{"compound": "BiLa₃O₁₄Sn₄", "space_group": "No. 166", "method": "r2SCAN meta-GGA", "electric field gradient Vzz at La [×10²¹ V/m²]": -13.6, "EFG asymmetry parameter η at the La site": 0.07, "La quadrupolar coupling constant CQ (absolute value) [MHz]": 67.6, "highest-frequency La NQR line [MHz]": 14.5, "electric field gradient Vzz at Bi [×10²¹ V/m²]": -26.1, "EFG asymmetry parameter η at the Bi site": 0.00}
{"compound": "Rb3K2BaBr6", "space_group": "C2/m", "method": "r2SCAN+rVV10", "electric field gradient Vzz at K [×10²¹ V/m²]": -0.26, "EFG asymmetry parameter η at the K site": 0.22, "K quadrupolar coupling constant CQ (absolute value) [MHz]": 0.374, "highest-frequency K NQR line [MHz]": 0.188, "electric field gradient Vzz at Ba [×10²¹ V/m²]": -1.24, "EFG asymmetry parameter η at the Ba site": 0.38}
{"compound": "C9H10ClNO5S", "space_group": "P-1", "method": "r2SCAN+rVV10", "electric field gradient Vzz at N [×10²¹ V/m²]": -2.48, "EFG asymmetry parameter η at the N site": 0.01, "N quadrupolar coupling constant CQ (absolute value) [MHz]": 1.23, "highest-frequency N NQR line [MHz]": 0.924, "electric field gradient Vzz at S [×10²¹ V/m²]": -20.5, "EFG asymmetry parameter η at the S site": 0.42}
{"compound": "B₂GeRh₅Sc₂", "space_group": "No. 127", "method": "r2SCAN meta-GGA", "electric field gradient Vzz at Sc [×10²¹ V/m²]": -2.06, "EFG asymmetry parameter η at the Sc site": 0.38, "Sc quadrupolar coupling constant CQ (absolute value) [MHz]": 10.9, "highest-frequency Sc NQR line [MHz]": 2.31, "electric field gradient Vzz at Ge [×10²¹ V/m²]": 6.22, "EFG asymmetry parameter η at the Ge site": 0.00}
{"compound": "AgIn₃Mg₄", "space_group": "No. 123", "method": "r2SCAN meta-GGA", "electric field gradient Vzz at Ag [×10²¹ V/m²]": 3.33, "EFG asymmetry parameter η at the Ag site": 0.00}
{"compound": "C₃Sn₃Ta₂Y₄", "space_group": "No. 15", "method": "r2SCAN meta-GGA", "electric field gradient Vzz at Ta [×10²¹ V/m²]": 18.7, "EFG asymmetry parameter η at the Ta site": 0.30, "Ta quadrupolar coupling constant CQ (absolute value) [MHz]": 1435, "highest-frequency Ta NQR line [MHz]": 305}
{"compound": "SrCo2Ga2", "space_group": "Fddd", "method": "r2SCAN meta-GGA", "electric field gradient Vzz at Sr [×10²¹ V/m²]": -4.65, "EFG asymmetry parameter η at the Sr site": 0.85, "Sr quadrupolar coupling constant CQ (absolute value) [MHz]": 34.3, "highest-frequency Sr NQR line [MHz]": 5.36, "electric field gradient Vzz at Co [×10²¹ V/m²]": -5.19, "EFG asymmetry parameter η at the Co site": 0.42}
{"compound": "Rb₃Sc₃Se₈Sn", "space_group": "No. 166", "method": "r2SCAN+rVV10", "electric field gradient Vzz at Rb [×10²¹ V/m²]": -6.84, "EFG asymmetry parameter η at the Rb site": 0.54, "Rb quadrupolar coupling constant CQ (absolute value) [MHz]": 22.1, "highest-frequency Rb NQR line [MHz]": 11.6, "electric field gradient Vzz at Sc [×10²¹ V/m²]": 0.33, "EFG asymmetry parameter η at the Sc site": 0.57}